{"formula": "diamond cubic Si", "sg": "Fd-3m", "case": "Nb on Si's site, charge +1, Nb relaxed off the site, no free-carrier scattering, 1e20 defects/cm³", "xc": "HSE06 (partly with r2SCAN force constants) + T-matrix and Boltzmann transport", "remark": "the same calculation in r2SCAN missed its lab check on dopants that give free carriers; from a small supercell, whose images affect the defect strongly", "lattice thermal conductivity at 300 K (free paths limited by boundaries to 20 nm) [W/(m K)]": 11.4, "lattice thermal conductivity at 300 K (free paths limited by boundaries to 100 nm) [W/(m K)]": 19.4, "lattice thermal conductivity at 300 K (free paths limited by boundaries to 1000 nm) [W/(m K)]": 29.9}
{"formula": "diamond (C)", "case": "Li(C), 1 × 10²⁰ defects per cm³ in the +1 charge state, 2 unpaired spins each, lithium displaced from the lattice site on relaxation, excluding scattering by free carriers", "xc": "r2SCAN + T-matrix and Boltzmann transport", "remark": "this method missed its lab check on dopants that give free carriers; leaves out scattering by the defect's spin or reorientation; rough, as an atom is too loosely held to be harmonic", "lattice thermal conductivity at 300 K (free paths limited by boundaries to 20 nm) [W/(m K)]": 61.1, "lattice thermal conductivity at 300 K (free paths limited by boundaries to 100 nm) [W/(m K)]": 158, "lattice thermal conductivity at 300 K (free paths limited by boundaries to 1000 nm) [W/(m K)]": 316}